First-principles data

Q: What does PET-OMat-S (machine-learned potential) give for CaCuGaAl2 (I4mm)?
A: The elastic constant C44 is 49.77 GPa, the Poisson's ratio (Hill average) is 0.255, the longitudinal speed of sound in a polycrystal is 5.510 km/s, the transverse speed of sound in a polycrystal is 3.159 km/s and the elastic Debye temperature is 393.0 K.

Task: estimate the HSE06 result for YAu5 (P6/mmm).
Answer: bulk modulus 123 GPa

Q: What does r2SCAN give for Sc2SeTe (C2/m)?
A: The density of states within about 0.4 eV of the Fermi level is 0.575 states/eV per atom.

Q: What does PET-OMat-S (machine-learned potential) give for ZrRuNiAl (F-43m)?
A: The lowest optical phonon at the zone centre (negative if imaginary) is 163.6 cm⁻¹.

Task: estimate the PBEsol+SOC result for MgPd3Ag2 (P-3m1).
Answer: density of states within about 0.2 eV of the Fermi level 0.216 states/eV per atom

Q: What does HSE06 give for NbRu2Zn (Fm-3m) (at 10 GPa)?
A: The density of states within about 0.2 eV of the Fermi level is 0.604 states/eV per atom and the mean Fermi velocity is 4.752 10⁵ m/s.

Task: estimate the r2SCAN result for Zr2Ta2SiGe (Imma) (-1% biaxial strain in the (001) plane).
Answer: longest distance from Zr to its first shell of neighbours 2.830 Å and strain normal to the (001) plane 0.471 %

Task: estimate the r2SCAN+rVV10 result for Ti6Sn2O (P-3m1).
Answer: density of states within about 0.2 eV of the Fermi level 0.848 states/eV per atom

Task: estimate the r2SCAN result for GaIn4As3P2 (R3m) (at 3 GPa).
Answer: computed band gap 0.34 eV

Q: What does HSE06 give for ordered Ge0.75Si0.25O2 (R-3) (on the lattice of Sn3SiO8)?
A: The computed band gap is 0.98 eV.

Task: estimate the LDA result for Ba2SrPbTe4 (P2/m).
Answer: hole mass (harmonic mean over directions) 0.554 m_e

Task: estimate the r2SCAN result for MgBe2Se3 (Cc).
Answer: volume 19.9 Å³/atom

Task: estimate the r2SCAN+rVV10 result for CuGeF6 (P-1).
Answer: largest spin moment on one atom 0.823 μB

Task: estimate the r2SCAN+rVV10 result for NbMnTe4 (P2/m) (remark: without LO-TO splitting).
Answer: top optical phonon 228 cm-1

Task: estimate the r2SCAN result for Cu2NiZrO4 (P2/m).
Answer: density 5.746 g/cm³, mean distance to the nearest neighbour 1.890 Å, lattice constant a 5.288 Å, lattice constant b 3.230 Å, lattice constant c 6.007 Å and β of the conventional cell 106.2 °

Q: What does r2SCAN+D3(BJ) give for CdI2-type hafnium diselenide (at 2 GPa)?
A: The change in volume is -5.195 %.

Task: estimate the PET-OMAD-S (machine-learned potential) result for Rb2LiIrI6 (P-3m1).
Answer: bulk modulus 9 GPa

Task: estimate the PBEsol result for AgNO3 (R-3c).
Answer: density 6.176 g/cm³, mean distance to the nearest neighbour 1.892 Å, lattice constant a 5.080 Å, lattice constant c 12.26 Å and mean distance from the N site to its 6 nearest neighbours 1.844 Å
When AgNO3 (Pbca) is measured, the density is 4.35 g/cm³ (298 K).

Task: estimate the PBEsol result for TlGaCl3F3 (P1) (remark: doubtful).
Answer: static permittivity 14.2

Q: What does PBEsol give for ordered Hf0.5Zr0.5O2 (Pmn2_1) (+3% uniaxial strain along [100]) (remark: without LO-TO splitting)?
A: The top optical phonon is 677 cm-1.

Q: What does HSE06 give for CsBeP (P6_3/mmc)?
A: The computed band gap is 1.07 eV.

Q: What does MACE-MPA-0 (machine-learned potential) give for Mo2GaC MAX phase?
A: The volume is 13.3 Å³/atom.

Task: estimate the OFR2 result for Y2PdGe (Amm2).
Answer: volume 22.3 Å³/atom

Q: What does r2SCAN give for AgHg2AlS4 (I-42m)?
A: The mean electron mass is 0.14 m_e.